Simulation summary

Cd4As2S (P3m1) by DFT (PBEsol) => electronic density of states near the Fermi level (within about 0.2 eV) 0.089 states/eV per atom
Ta2C (R-3m), (11-20) surface, 6.2 Å film by DFT (PBE) => electronic density of states near the Fermi level (within about 0.2 eV) 0.873 states/eV per atom
TiSSe (P3m1) by PBE+D3(BJ) => electronic density of states near the Fermi level (within about 0.2 eV) 0.259 states/eV per atom
dhcp cobalt(0001), 13.9-Å-thick slab by DFT (PBEsol) => electronic density of states near the Fermi level (within about 0.2 eV) 0.855 states/eV per atom, spin polarization near EF -64.11 %, largest local magnetic moment (spin contribution) 1.762 Bohr magnetons
SrGaAl (P-6m2), (11-20) surface, 4.4 Å film by DFT (PBEsol) => electronic density of states near the Fermi level (within about 0.2 eV) 0.610 states/eV per atom
Pb₃C₂Ge(11-20) (P3m1), 3.9-Å-thick slab by r2SCAN meta-GGA => electronic density of states near the Fermi level (within about 0.2 eV) 0.245 states/eV per atom
Th₂Ga (I4/mcm) by r2SCAN+D4 => electronic density of states near the Fermi level (within about 0.2 eV) 0.874 states/eV per atom
niobium carbide, (110) film, roughly 13 Å in thickness, outermost Nb sites occupied by W by RPBE => electronic density of states near the Fermi level (within about 0.2 eV) 0.383 states/eV per atom
rutile-type ruthenium dioxide(001), 10.8-Å-thick slab by DFT (PBEsol) => electronic density of states near the Fermi level (within about 0.2 eV) 0.434 states/eV per atom
TiVGe4 (F222) by DFT (PBE) => electronic density of states near the Fermi level (within about 0.2 eV) 0.460 states/eV per atom
S-phase MgCuAl₂(010), 4.6-Å-thick slab by PBE+D4 (remark: doubtful) => electronic density of states near the Fermi level (within about 0.2 eV) 0.459 states/eV per atom
C54 titanium digermanide(001) (Fddd), 8.8-Å-thick slab by DFT-LDA => electronic density of states near the Fermi level (within about 0.2 eV) 0.948 states/eV per atom
dhcp Al (P63/mmc), (10-10) surface, 12.4 Å film by DFT-LDA (remark: doubtful) => electronic density of states near the Fermi level (within about 0.2 eV) 0.363 states/eV per atom
molybdenum(110) (Im-3m), 15.7-Å-thick slab by DFT (PBE) => electronic density of states near the Fermi level (within about 0.2 eV) 0.798 states/eV per atom
PdPtTe2 (P21/m) by DFT (PBE) => electronic density of states near the Fermi level (within about 0.2 eV) 0.517 states/eV per atom
1T-chromium ditelluride, sheet, layer number N = 1 by vdW-DF => electronic density of states near the Fermi level (within about 0.2 eV) 0.546 states/eV per atom, spin polarization near EF 61.80 %, largest local magnetic moment (spin contribution) 2.721 Bohr magnetons